Relaxed structures from a DFT study of an O vacancy in amorphous In-Ga oxide (In:Ga = 1:2)

They can include metastable forms and reference structures, such as a clean host or a free molecule. Learned potentials proposed many of the starting structures, and made any amorphous part.

A periodic cell (Ga48In24O107, charge +2), relaxed in r2SCAN:
179
Lattice="13.0655 0 0 0 13.0655 0 0 0 13.0655" pbc="T T T"
In 10.921 3.302 0.004
O 4.349 7.602 0.209
O 7.184 8.554 0.303
Ga 1.787 10.013 0.317
O 12.199 8.091 0.566
Ga 7.908 1.931 0.659
O 3.852 2.607 0.701
O 8.708 3.603 0.693
O 6.892 5.535 0.703
O 1.19 0.773 0.861
O 9.543 1.062 0.91
O 11.724 5.274 1.047
O 2.822 5.657 1.095
Ga 0.657 5.202 1.206
In 3.33 0.479 1.334
O 11.328 11.008 1.314
O 1.846 8.516 1.419
Ga 12.804 12.298 1.363
O 7.827 11.992 1.462
O 11.736 2.488 1.748
O 1.274 11.25 1.706
Ga 3.236 3.959 1.761
Ga 3.25 7.358 1.812
O 1.406 3.674 1.871
Ga 7.892 4.715 1.963
Ga 7.33 8.804 2.137
O 5.668 9.63 2.07
Ga 9.571 11.311 2.052
O 6.789 1.733 2.183
Ga 12.907 8.043 2.294
O 9.043 9.593 2.275
O 4.977 12.503 2.361
Ga 10.712 1.17 2.525
O 0.625 6.402 2.624
In 0.631 1.98 2.665
Ga 11.016 5.646 2.739
Ga 6.778 12.967 2.704
O 12.543 0.181 2.965
O 9.262 5.348 2.967
O 11.186 7.458 3.081
Ga 4.807 10.799 3.148
O 2.571 1.016 3.234
O 10.074 12.61 3.185
O 4.191 3.648 3.347
O 4.194 6.985 3.264
Ga 1.527 10.522 3.386
Ga 5.907 2.854 3.453
O 6.98 4.314 3.521
O 7.921 7.693 3.47
O 0.175 9.277 3.584
Ga 9.704 8.402 3.712
O 3.23 10.267 3.926
O 11.895 4.646 3.98
O 10.184 1.99 4.195
O 7.638 12.704 4.286
In 0.594 5.759 4.621
O 12.925 2.032 4.7
In 8.087 5.905 4.666
O 10.274 9.889 4.711
O 5.513 1.671 4.821
O 1.688 4.042 4.772
O 5.542 11.088 4.797
O 0.814 11.503 4.793
Ga 11.391 3.168 4.934
Ga 0.038 0.136 4.978
Ga 3.881 7.059 5.021
In 9.607 0.177 5.141
In 3.429 0.852 5.093
Ga 3.468 4.048 5.057
In 12.212 10.309 5.175
O 2.044 7.177 5.291
O 9.576 7.444 5.565
Ga 7.156 11.486 5.628
O 4.357 5.41 5.893
O 9.466 4.718 5.99
O 4.729 8.354 5.994
O 7.42 9.63 5.979
O 11.636 12.462 5.986
O 1.476 0.654 6.127
In 4.103 10.335 6.102
O 12.429 6.209 6.216
O 6.82 6.488 6.159
O 3.304 2.654 6.314
Ga 6.522 1.672 6.397
Ga 10.583 6.182 6.426
O 8.428 1.662 6.532
In 0.991 2.787 6.512
O 9.021 11.747 6.487
Ga 6.443 8.22 6.647
In 9.364 9.566 6.58
O 3.863 12.481 6.57
O 11.922 3.483 6.701
O 6.799 3.638 6.702
O 12.601 9.069 6.775
O 6.682 12.764 6.926
In 1.445 8.146 6.989
Ga 8.63 3.471 7.079
Ga 5.842 5.188 7.101
O 2.425 9.976 7.34
O 1.412 4.742 7.508
In 2.108 12.208 7.673
O 5.417 1.519 7.889
Ga 12.842 5.522 7.96
Ga 11.622 12.499 7.995
Ga 5.185 12.615 8.038
O 10.507 0.864 8.143
Ga 3.911 2.471 8.12
O 5.05 10.7 8.089
O 10.988 6.502 8.24
In 8.513 13.062 8.167
O 3.066 7.318 8.284
O 0.256 12.05 8.325
O 6.786 8.362 8.436
Ga 11.818 8.477 8.359
O 10.163 9.262 8.404
O 0.366 2.113 8.525
In 11.454 2.683 8.604
O 4.16 4.262 8.561
Ga 2.717 5.509 8.583
O 0.343 7.221 8.627
O 2.923 1.014 8.747
O 9.488 3.502 8.757
O 6.445 5.644 8.773
O 8.08 11.343 9.219
In 3.213 9.176 9.375
O 7.725 1.318 9.612
O 12.259 4.525 9.55
Ga 7.441 7.131 9.646
In 6.466 10.138 9.647
O 11.201 11.772 9.708
Ga 1.497 1.454 9.779
O 12.671 9.325 9.825
O 2.424 11.136 9.87
O 5.369 12.697 9.922
Ga 10.744 5.753 10.02
O 8.987 6.263 10.133
O 1.897 5.357 10.221
In 9.676 10.45 10.201
Ga 8.759 2.673 10.287
In 5.663 4.495 10.303
In 0.217 11.289 10.329
Ga 0.376 7.772 10.475
O 8.027 8.897 10.65
Ga 6.225 1.104 10.66
O 4.994 2.483 10.701
O 4.756 9.52 10.716
O 0.785 0.223 10.909
Ga 0.653 4.186 11.037
O 11.887 6.939 11.034
O 2.059 2.711 11.075
O 7.507 3.711 11.104
O 2.04 8.126 11.126
In 3.978 11.726 11.229
O 6.633 6.505 11.27
O 10.073 1.983 11.408
O 10.476 4.862 11.75
O 4.429 5.131 11.894
O 9.152 12.016 11.911
Ga 3.653 2.264 11.953
O 12.706 2.886 11.965
In 2.695 6.302 11.981
O 10.244 9.493 12.007
In 8.385 5.369 12.059
O 6.139 11.202 12.054
O 3.71 0.428 12.329
Ga 10.217 0.352 12.314
Ga 8.699 8.472 12.319
O 7.025 0.93 12.413
Ga 0.306 1.221 12.374
O 0.266 10.448 12.366
O 0.765 5.46 12.463
Ga 7.5 12.165 12.696
Ga 5.599 6.322 12.786
Ga 11.278 6.587 12.768
O 11.947 0.107 12.91
In 5.277 9.511 12.943
O 9.47 6.964 13.042
Ga 11.701 9.779 13.034
O 3.442 10.645 13

A periodic cell (Ga48In24O107, charge +2), relaxed in HSE06:
179
Lattice="13.0655 0 0 0 13.0655 0 0 0 13.0655" pbc="T T T"
O 4.378 7.606 0.223
O 7.205 8.605 0.303
Ga 1.779 9.998 0.309
O 12.176 8.093 0.579
Ga 7.912 1.924 0.669
O 3.832 2.61 0.703
O 8.7 3.593 0.692
O 6.906 5.543 0.682
O 1.205 0.78 0.847
O 9.537 1.044 0.926
O 11.72 5.286 1.055
O 2.837 5.655 1.097
Ga 0.642 5.193 1.233
In 3.345 0.496 1.343
O 11.304 11.008 1.288
Ga 12.782 12.278 1.349
O 1.847 8.504 1.41
O 7.826 11.996 1.46
O 11.732 2.484 1.722
O 1.25 11.236 1.687
Ga 3.229 3.959 1.771
Ga 3.259 7.358 1.805
O 1.406 3.681 1.91
Ga 7.892 4.719 1.949
Ga 7.34 8.816 2.14
O 5.676 9.633 2.083
Ga 9.562 11.319 2.054
O 6.777 1.733 2.182
Ga 12.9 8.037 2.298
O 9.037 9.613 2.321
O 4.976 12.498 2.362
Ga 10.723 1.157 2.514
In 0.636 1.952 2.623
O 0.616 6.4 2.643
Ga 11.011 5.648 2.747
Ga 6.772 12.968 2.696
O 12.526 0.179 2.927
O 9.259 5.343 2.962
O 11.181 7.457 3.091
O 2.582 1.008 3.235
Ga 4.805 10.799 3.157
O 10.074 12.604 3.191
O 4.161 7.002 3.282
O 4.187 3.657 3.355
Ga 1.524 10.526 3.37
Ga 5.905 2.861 3.455
O 6.981 4.317 3.504
O 7.932 7.689 3.46
O 0.181 9.276 3.574
Ga 9.707 8.408 3.728
O 3.222 10.292 3.924
O 11.899 4.642 3.97
O 10.207 1.971 4.185
O 7.628 12.709 4.277
In 0.581 5.767 4.642
O 12.965 2.013 4.652
In 8.098 5.911 4.654
O 10.307 9.88 4.735
O 5.506 1.692 4.829
O 1.681 4.069 4.815
O 5.534 11.088 4.806
O 0.788 11.51 4.761
Ga 11.436 3.136 4.888
Ga 0.032 0.135 4.986
Ga 3.868 7.062 5.036
In 9.598 0.177 5.128
In 3.418 0.857 5.099
Ga 3.461 4.052 5.065
In 12.237 10.285 5.182
O 2.034 7.167 5.336
O 9.569 7.46 5.568
Ga 7.144 11.506 5.626
O 4.355 5.409 5.902
O 9.436 4.763 6.03
O 4.728 8.358 5.999
O 7.422 9.646 5.969
O 11.643 12.465 6.004
O 1.47 0.652 6.131
O 6.817 6.493 6.127
In 4.12 10.341 6.125
O 12.396 6.146 6.238
O 3.293 2.65 6.309
Ga 6.52 1.684 6.4
O 8.429 1.673 6.522
In 0.989 2.784 6.514
Ga 10.559 6.212 6.461
O 9.007 11.768 6.474
Ga 6.453 8.223 6.617
In 9.356 9.597 6.571
O 3.857 12.49 6.573
O 11.922 3.401 6.657
O 6.798 3.642 6.717
O 12.644 9.05 6.769
O 6.686 12.793 6.921
In 1.485 8.16 7.026
Ga 8.629 3.474 7.075
Ga 5.858 5.202 7.083
O 2.457 9.984 7.364
O 1.412 4.729 7.531
In 2.115 12.21 7.673
O 5.406 1.528 7.886
Ga 12.862 5.533 7.974
Ga 11.635 12.495 8.008
Ga 5.196 12.632 8.039
Ga 3.894 2.466 8.113
O 5.105 10.729 8.058
In 8.511 0.006 8.161
O 10.506 0.844 8.179
O 10.982 6.602 8.255
O 3.069 7.314 8.333
Ga 11.82 8.488 8.344
O 0.278 12.067 8.34
O 6.827 8.348 8.399
O 10.199 9.346 8.367
O 0.358 2.134 8.536
In 11.446 2.68 8.565
O 4.128 4.238 8.597
Ga 2.709 5.497 8.608
O 0.369 7.211 8.626
O 2.903 1.015 8.742
O 9.487 3.471 8.747
O 6.401 5.655 8.771
O 8.079 11.358 9.222
In 3.198 9.146 9.448
O 12.214 4.54 9.509
O 7.722 1.313 9.614
Ga 7.443 7.117 9.63
In 6.484 10.111 9.59
O 11.231 11.752 9.713
Ga 1.479 1.444 9.775
O 12.7 9.311 9.803
O 2.437 11.104 9.905
O 5.35 12.717 9.925
Ga 10.752 5.775 10.019
O 8.984 6.231 10.1
O 1.874 5.335 10.239
In 9.677 10.471 10.189
Ga 8.755 2.667 10.284
In 5.654 4.484 10.293
In 0.231 11.274 10.327
Ga 0.378 7.759 10.465
O 8.04 8.898 10.617
Ga 6.227 1.104 10.666
O 5.005 2.485 10.739
O 4.795 9.525 10.693
O 0.782 0.212 10.905
O 11.903 6.93 11.05
O 2.053 2.682 11.089
O 7.508 3.729 11.074
Ga 0.661 4.16 11.061
O 2.037 8.086 11.138
In 4.001 11.718 11.24
O 6.657 6.525 11.267
O 10.041 1.988 11.441
O 10.477 4.874 11.761
O 12.689 2.866 11.941
O 4.439 5.167 11.866
O 9.144 12.025 11.91
Ga 3.648 2.236 11.959
In 8.386 5.37 12.036
In 2.684 6.271 11.995
O 10.239 9.501 11.984
O 6.109 11.225 12.094
Ga 10.209 0.354 12.329
Ga 8.692 8.482 12.289
O 3.715 0.41 12.351
O 7.034 0.934 12.415
Ga 0.304 1.208 12.367
O 0.258 10.42 12.354
O 0.779 5.417 12.491
Ga 7.495 12.169 12.696
Ga 5.611 6.331 12.768
Ga 11.264 6.587 12.774
O 11.945 0.104 12.906
O 9.459 6.973 13.003
In 5.285 9.517 12.954
Ga 11.689 9.772 13.022
O 3.434 10.603 12.971
In 10.917 3.307 13.057
